Simulation summary

Task: estimate the ωB97M-V/SMD//B3LYP-D4 with 12 explicit outer waters and a learned potential's vibrations result for the aqueous conversion of [RuO3(C2H5NO2)(H2O)] (trigonal bipyramidal, triplet, ligand bound by 1 amine N, protonated at carboxyl O) to [RuO2(C2H5NO2)(OH)2] (trigonal bipyramidal, singlet, ligand bound by 1 carboxyl O, protonated at amine N) (balanced by liquid water; ligand, in any protonation state: glycinate) (remark: not checked against measurements; unsure by about 10 kJ/mol).
Answer: standard Gibbs energy change (ΔG°, 25 °C) 20.0 kJ/mol

Task: estimate the r²SCAN+rVV10 result for the reaction Si-CH3 + CH3OH → Si-OCH3 + CH4 of one molecule with one Si-CH3 bond in porous OSG (SiCOH) with CH3/Si = 2/3 (Si₂₇C₁₈O₄₅H₅₄ cell) (single site chosen for a low-energy transition state: bond length 1.84 Å, Si under attack with 3 O and 1 C neighbors, departing C with 3 H and 1 Si neighbors and angles to the bond of 111°, 111° and 112°) (remark: this method missed its lab check on reaction energies; the glass is a bond-switching model).
Answer: reaction free energy (25 °C, 1 bar of each gas, by-product in the gas phase) -1.20 eV, reaction free energy (400 °C, 1 bar of each gas, by-product in the gas phase) -1.11 eV and reaction free energy (900 °C, 1 bar of each gas, by-product in the gas phase) -0.97 eV

Task: estimate the HSE06 hybrid DFT result for Pt on Ge's site in diamond-cubic Ge (space group Fd-3m) (at the measured lattice, charge +1, spin 1/2, about C3v symmetry, nucleus: Ge with 4 Ge at 2.45 Å, 8.05 Å from the atom with the most spin, mean of 3 alike) (remark: sensitive to the k-mesh).
Answer: ∫(ρ↑ − ρ↓) dV over the atom's Voronoi cell 0.007 electrons, local s-channel spin population (PAW-sphere projection) 0.002 electrons and site-projected net spin of p character (PAW sphere) 0.002 electrons

Task: estimate the ωB97M-V/SMD//B3LYP-D4 result for the OH⁻-induced splitting of the Si–Si linkage in SiH(SiH₃)(OH)-SiH₃ (a molecular model of silicon) in water with N(CH₃)₄⁺ present (3 additional explicit water molecules, 1 M preassociated etchant, associative pathway) (remark: this method missed its lab check; the change with temperature is unreliable).
Answer: ΔG‡ at 80 °C (maximum rise in G from the reactants or any prior minimum) 53.6 kJ/mol and base-10 logarithm of the per-bond Eyring rate in s⁻¹ at 80 °C and a pre-associated etchant concentration of 1 mol L⁻¹ 4.9

Task: estimate the HSE06 on r²SCAN geometries result for an O atom (bonded to 2 In and 2 Zn; 2.79 Å from the defect) at interstitial H (charge -1; as a hydroxyl; nearest metals Zn at 2.4 Å, Zn at 2.7 Å, Zn at 2.7 Å, In at 2.8 Å and In at 2.9 Å) in amorphous In-Zn oxide (In:Zn = 1:3) (remark: such values missed their lab check; a learned potential made the glass; it may ionize in a larger cell; metals trap two of the electrons, and in HSE06 such forms are almost never as stable as charge +1; includes a lasting rearrangement of the glass; the sign means little, as η is near 1).
Answer: C_Q (e²qQ/h) of ¹⁷O 2.21 MHz

Q: What does DFT (PBEsol) give for Hf₀.₅Zr₀.₅O₂:Sr (Pca2₁, 3.12% cation-site substitution, 1.56% of O sites vacant for charge balance) (film orientation (111), biaxial strain -3%, one Zr₁₆Hf₁₅SrO₆₃ SQS, switching path: uniform, via Pbcm, oxygen through the cation planes) (remark: the same calculation in r2SCAN+rVV10 missed its lab check; real films switch at far lower fields)?
A: The forward-switching intrinsic E_c, from the steepest gradient of the energy–polarization path is 15.5 MV/cm and the intrinsic switching field from the maximum slope of the energy path, backward is 19.5 MV/cm.

Q: What does r²SCAN ΔSCF give for an O atom (neighbours Zn at 1.90 Å (which has 3 O), Ga at 1.90 Å (4 O), Zn at 2.02 Å (4 O); 3.12 Å from the defect) at an O vacancy with one H 3.7 Å away (charge -1; as H on metal; the missing O was bonded to 2 Ga and 1 Zn; the metals nearest to the vacant site are Zn at 1.4 Å, In at 1.9 Å, Zn at 2.3 Å, Ga at 3.0 Å and Zn at 3.3 Å) in amorphous In-Ga-Zn-O (In:Ga:Zn = 1:1:2) (remark: not checked against measurements; a learned potential made the glass; metals trap two of the electrons, and in HSE06 such forms are almost never as stable as charge +1; without the cell's charged background, about 0.2 eV higher per unit of positive charge)?
A: The ΔE_B(O 1s) with respect to the pristine-film O average is 0.03 eV.

Task: estimate the TASK on r²SCAN geometries result for Mg-doped GaSb (F-43m, 6.25% of Ga sites substituted, 1.1×10²¹ cm⁻³) (neutral dopant repeated periodically, cell clamped at the dopant-free r2SCAN+rVV10 lattice, SO coupling ignored) (remark: the same calculation in HSE06 missed its lab check).
Answer: calculated carrier-induced bandgap shift at matched hole density (undoped host, uniform neutralising background) 0.002 eV, optical band gap widening (undoped host, same hole concentration, jellium background) 0.732 eV, hole optical effective mass (undoped host, same hole concentration, jellium background) 0.336 mₑ and unscreened intraband plasma energy ħω_p of the undoped host cell charged with an equal number of holes in jellium 2.12 eV

Task: estimate the r2SCAN meta-GGA result for heavily cadmium-doped GaAlAs₂ (P-4m2) with 12.5% aluminum-site substitution (1.4×10²¹ cm⁻³) (ordered-alloy model, periodic arrangement of neutral dopant atoms, cell size and shape as in the undoped r2SCAN bulk) (remark: not checked against measurements).
Answer: difference in Fermi level depth in the valence band (with SOC minus without, undoped host, rigid bands, equal hole count) 0.094 eV

Task: estimate the HSE06 hybrid DFT result for Si_C near the 4H-SiC(1-100)/SiO₂ interface (0.2 Å from interface 2 in a-SiO₂, coordinated by 1 O and 3 Si) (remark: one site in one model; one charge is only metastable; this method missed its lab check).
Answer: vertical transition level for charge -2 to -1 above the VBM of 4H-SiC 3.16 eV, reorganization energy in the final charge state, q = -2 → -1 0.71 eV and offset ΔQ of the potential energy minima in the configuration coordinate diagram, -1/-2 2.7 amu^½ Å

Task: estimate the RPBE result for Mn diffusion along the Σ19 (331)[1-10] symmetric tilt grain boundary in fcc Cu (remark: the same calculation in r2SCAN missed its lab check).
Answer: migration barrier of the Mn_Cu–V_Cu complex in the [1-10] direction 0.64 eV, migration barrier of the Mn_Cu–V_Cu complex in the [11-6] direction 0.83 eV, migration energy of the Mn interstitial or interstitialcy along [1-10] 0.65 eV and migration energy of the Mn interstitial or interstitialcy along [11-6] 0.90 eV

Q: What does PBEsol on r²SCAN geometries give for Liᵢ migration in W (space group Pm-3n) (remark: not checked against measurements; activation energies built on it missed their lab check)?
A: The barrier to long-range 3D migration is 0.27 eV.